formula & symmetry & theory & theoretical electronic band gap [eV] \\
\hline
CsN$_3$ (caesium azide) & P4/mmm & r2SCAN+rVV10 & 4.06 \\